{"compound": "HfMn₄As₂ (hafnium manganese arsenide)", "space_group": "No. 136", "system": "(100) face, film 6.9 angstroms in thickness", "method": "PBEsol", "remark": "doubtful", "average DOS within approximately ±0.2 eV of the Fermi level [states/eV per atom]": 0.746, "spin polarization P close to the Fermi level [%]": 0.78, "largest local spin magnetic moment μ_spin [Bohr magnetons]": 3.381}
{"compound": "YScAg₄ intermetallic", "space_group": "No. 65", "system": "(100) face, film 10.2 angstroms in thickness", "method": "r2SCAN", "average DOS within approximately ±0.2 eV of the Fermi level [states/eV per atom]": 0.595}
{"compound": "ZrCo₂Al intermetallic", "space_group": "No. 225", "system": "(110) face, film 8.5 angstroms in thickness", "method": "HSE06", "average DOS within approximately ±0.2 eV of the Fermi level [states/eV per atom]": 0.218, "spin polarization P close to the Fermi level [%]": 69.52, "largest local spin magnetic moment μ_spin [Bohr magnetons]": 1.541}
{"compound": "ScAu₃ intermetallic", "space_group": "No. 59", "method": "HSE03", "average DOS within approximately ±0.2 eV of the Fermi level [states/eV per atom]": 0.345}
{"compound": "Ti₂SnN (titanium tin nitride)", "system": "(11-20) thin film, slab thickness of about 8 Å, indexed in the ordered cell, Sn atoms nearest the surface replaced with Ge", "method": "HSE06", "average DOS within approximately ±0.2 eV of the Fermi level [states/eV per atom]": 0.331, "spin polarization P close to the Fermi level [%]": -0.64, "largest local spin magnetic moment μ_spin [Bohr magnetons]": 0.442}
{"compound": "Mg3PdAu", "space_group": "Cmcm", "system": "(110) surface, 9.0 Å film", "method": "PBEsol", "remark": "doubtful", "average DOS within approximately ±0.2 eV of the Fermi level [states/eV per atom]": 0.424}
{"compound": "YZr₂Zn intermetallic", "space_group": "No. 99", "system": "(110) face, film 9.3 angstroms in thickness", "method": "HSE06", "average DOS within approximately ±0.2 eV of the Fermi level [states/eV per atom]": 0.879}
{"compound": "Nb₅Pt₄Cu intermetallic", "space_group": "No. 123", "system": "(110) face, film 5.9 angstroms in thickness", "method": "r2SCAN", "remark": "doubtful", "average DOS within approximately ±0.2 eV of the Fermi level [states/eV per atom]": 0.868}
{"compound": "V₃CrMn intermetallic", "space_group": "No. 63", "system": "(001) face, film 8.1 angstroms in thickness", "method": "HSE06", "average DOS within approximately ±0.2 eV of the Fermi level [states/eV per atom]": 0.492}
{"compound": "Mg₂La₃Ag intermetallic", "space_group": "No. 123", "method": "HSEsol", "average DOS within approximately ±0.2 eV of the Fermi level [states/eV per atom]": 0.811}
{"compound": "CaAuZn₃ intermetallic", "space_group": "No. 63", "system": "(110) face, film 20.5 angstroms in thickness", "method": "PBEsol", "average DOS within approximately ±0.2 eV of the Fermi level [states/eV per atom]": 0.470}
{"compound": "CaRh2GeP", "space_group": "I4mm", "system": "(100) surface, 6.0 Å film", "method": "MS0", "remark": "doubtful", "average DOS within approximately ±0.2 eV of the Fermi level [states/eV per atom]": 0.454}
{"compound": "Ag₂SbF₈(010)", "space_group": "No. 12", "system": "film 7.7 angstroms in thickness", "method": "r2SCAN", "average DOS within approximately ±0.2 eV of the Fermi level [states/eV per atom]": 0.324}
{"compound": "Li₃SmBi₂ intermetallic", "space_group": "No. 164", "method": "LDA+U", "average DOS within approximately ±0.2 eV of the Fermi level [states/eV per atom]": 0.540, "spin polarization P close to the Fermi level [%]": 28.31, "largest local spin magnetic moment μ_spin [Bohr magnetons]": 5.669}
{"compound": "V3CoNi2", "space_group": "P4/mmm", "system": "(110) surface, 7.1 Å film", "method": "r²SCAN+rVV10", "average DOS within approximately ±0.2 eV of the Fermi level [states/eV per atom]": 1.312}
{"compound": "VSn intermetallic", "system": "(10-11) thin film, slab thickness of about 8 Å", "method": "HSE06", "average DOS within approximately ±0.2 eV of the Fermi level [states/eV per atom]": 0.429}
{"compound": "AuAsTe", "system": "(010) thin film, slab thickness of about 8 Å, indexed in the ordered cell, As atoms nearest the surface replaced with Bi", "method": "rVV10", "average DOS within approximately ±0.2 eV of the Fermi level [states/eV per atom]": 0.409}
{"compound": "Pd2Ni3GeSi3", "space_group": "Amm2", "system": "(010) surface, 16.1 Å film", "method": "PBEsol", "average DOS within approximately ±0.2 eV of the Fermi level [states/eV per atom]": 0.490}
{"compound": "Ta2Mo2C3", "space_group": "C2/m", "method": "PBEsol", "average DOS within approximately ±0.2 eV of the Fermi level [states/eV per atom]": 0.408}
{"compound": "VMo", "space_group": "Fd-3m", "method": "HSE06", "average DOS within approximately ±0.2 eV of the Fermi level [states/eV per atom]": 0.717, "Fermi velocity averaged over the Fermi surface [10⁵ m/s]": 6.167}
{"compound": "Au₇Ag₂In₂ intermetallic", "space_group": "No. 12", "system": "(110) face, film 12.4 angstroms in thickness", "method": "BLYP", "remark": "doubtful: the cells may differ in a second way, such as a distortion that only some of them made, so their differences needn't come from the stated change", "average DOS within approximately ±0.2 eV of the Fermi level [states/eV per atom]": 0.365}
{"compound": "Sn5As4P", "space_group": "I4/mmm", "method": "r²SCAN+SOC", "remark": "doubtful", "average DOS within approximately ±0.2 eV of the Fermi level [states/eV per atom]": 0.397}
{"compound": "La₂Ir intermetallic", "space_group": "No. 164", "method": "MGGAC", "average DOS within approximately ±0.2 eV of the Fermi level [states/eV per atom]": 0.777, "Fermi velocity averaged over the Fermi surface [10⁵ m/s]": 3.949}
{"compound": "LaN₂ (lanthanum nitride)", "space_group": "No. 225", "system": "(110) face, film 4.1 angstroms in thickness", "method": "r²SCAN+SOC", "average DOS within approximately ±0.2 eV of the Fermi level [states/eV per atom]": 0.738}